First-principles data

compound, space group, system, functional, result
trigonal Au4 C9 Sb6 Zr12, P3̄1m, -, r²SCAN, volume 18.1 Å³/atom
tetragonal Fe1 Nb1 O4, I4₁md, -, r2SCAN+U, bulk modulus 212 GPa
Rb2HgI2Cl2, P21/m, -, r2SCAN+rVV10, volume 36.4 Å³/atom
tetragonal As1 Mo3 Ta1 W10, P4/nmm, -, r²SCAN, density 16.45 g/cm³; energy above competing phases 45 meV/atom; cohesive energy 7.20 eV/atom; states at Fermi level 0.42 per eV per atom
orthorhombic O7 P2 Th1, P2₁2₁2₁, -, r²SCAN, electron hopping barrier 0.51 eV
orthorhombic Cu1 O3 Si1, Pmma, -, r2SCAN+U+rVV10, magnetic moment 0.00 μB/atom
rhombohedral Pt4 Rb1 Y1, R3̄m, -, r²SCAN, volume 19.9 Å³/atom
triclinic Cs2 F4 O3 W1, P1̄, -, HSE06, calculated least direct gap 5.09 eV; calculated band gap with spin-orbit coupling 4.95 eV
monoclinic Ni5 Pt1 Ta1 Te2, C2/m, -, r²SCAN, volume 15.7 Å³/atom
tetragonal Ba3 Ge2 Si2 Te1, I4̄2m, -, r2SCAN+rVV10, shear modulus 17 GPa; Young's modulus 45 GPa
MgGa2N2, P3m1, -, HSE06, calculated band gap 2.11 eV
hexagonal Ca2 Ir1 Si3, P6/mmm, (101̄1)-oriented surface, r²SCAN, surface energy 1.10 J/m2